Computed values

At the r²SCAN on HSE06 geometries level, a Cd$_{\mathrm{Mg}}$ center in MgO (space group Fm$\bar{3}$m) (charge +1, spin 1/2, about D2h symmetry, nucleus: Mg with 6 O at 2.06 to 2.15 Å, 2.15 Å from the atom with the most spin, mean of 4 alike) shows a magnesium-25 quadrupole coupling constant eQV_zz/h of 1.47 MHz and a Voronoi atomic spin population ρ of -0.003 electrons.